Simulation summary

Task: estimate the r2SCAN+rVV10//rev-vdW-DF2 result for the reaction CH3* → CH2* + H* on Ru(0001) (remark: not checked against measurements).
Answer: reaction energy (each species adsorbed separately) -0.24 eV

Task: estimate the r2SCAN+rVV10 result for the etch step *MoOF3 + *F → MoOF4(g) (the Mo is an adatom, and takes F from the terrace) on Mo(110) with 0.9 F per nm² on its terrace (1.12 nm² cell) (remark: not checked against measurements).
Answer: reaction energy (to the adsorbed product in its lowest form found) 0.54 eV